Calculated properties

ωB97M-V/SMD//B3LYP-D4 run on Si(CH₃)(OH)₂-NHSiH₃ (SiCN cluster model), second transition state of Si-N bond cleavage by OH⁻ with N(CH₃)₄⁺ in aqueous solution, 3 further explicit waters, etchant at 1 mol/L, its parts already together, associative path; at this point: Si-N breaks and H transfer finished: Si-N Wiberg bond order (bond to the leaving group) = 0.47, intrinsic atomic orbital charge on the central Si = 1.73 e, intrinsic atomic orbital charge on the leaving N = -1.06 e
r2SCAN ΔSCF run on amorphous In-Ga-Zn oxide (In:Ga:Zn = 1:4:1), Ga atom (neighbours O at 1.82, 1.86 and 1.87 Å; H at 1.59 Å; nearest metal Zn at 3.11 Å; 1.59 Å from the defect) at interstitial H (charge -1; as H on metal; nearest metals Ga at 1.6 Å, Zn at 1.8 Å, Ga at 2.8 Å, Ga at 2.9 Å and In at 3.1 Å) (remark: not checked against measurements; a learned potential made the glass; usually not the lowest form at this charge; includes a lasting rearrangement of the glass; without the cell's charged background, about 0.2 eV higher per unit of positive charge) finished: core-level Ga 2p binding-energy shift (relative to its element's mean in the defect-free film) = -0.45 eV
r2SCAN ΔSCF run on ZrSiO4 [I41/amd], Y on Zr's site next to a vacancy of O, charge +1, atom: Zr with 7 O at 2.07 to 2.40 Å, 2.4 Å from the defect (remark: such values missed their lab check, which had only other elements) finished: core-level Zr 3d binding-energy shift (relative to the perfect crystal) = 0.50 eV, initial-state part of the Zr 3d shift (relative to the perfect crystal) = 0.47 eV, final-state (screening) part of the Zr 3d shift (relative to the perfect crystal) = 0.03 eV
ωB97M-V//ωB97X-D3(BJ) run on gas-phase dissociative electron attachment e⁻ + YCl2(NHtBu) → YCl(NHtBu)⁻ + Cl (remark: not checked against measurements) finished: thermochemical threshold energy at 0 K = 4.33 eV
DD-r2SCAN run on sinoite (Si₂N₂O), iron on the silicon site, net spin 3 μB at charge +1 and 4 μB at charge 0 (remark: the spin is unsure; such values missed their lab check) finished: emission width at 0 K (electron capture at charge +1) = 0.67 eV
PBEsol on rescaled r2SCAN geometries run on TaC [Fm3̄m], P bound to the C vacancy, P next to 6 Ta, including the vacancy's formation, P taken from PH3 with release of H2, removed C referred to the pure element (remark: not checked against measurements) finished: solution energy (without zero-point energy) = 2.02 eV, solution energy (with zero-point energy from r2SCAN) = 1.87 eV
RPBE//r2SCAN+rVV10 run on otherwise H-covered Ge(001) with a (2×1) reconstruction, reaction AsH2* + H* → AsH* + H2(g) (elimination from an adsorbed fragment; the group's H leaves with the other site's H) at the two atoms of one dimer (Ge-AsH2 and Ge-H), 2.56 nm² cell (remark: not checked against measurements) finished: reaction energy (to the separated products, at the best site found) = 0.66 eV
HSE06 run on O vacancy with added 2 H near the interface of SiO2 on Si0.5Ge0.5(001) strained to Si, 0.3 Å into the Si0.5Ge0.5 from interface 1 (remark: one site in one model; not checked against measurements) finished: passivation reaction energy (negative if exothermic) exchanging atoms with H2 molecules (Fermi level at mid-gap of Si0.5Ge0.5) = -0.46 eV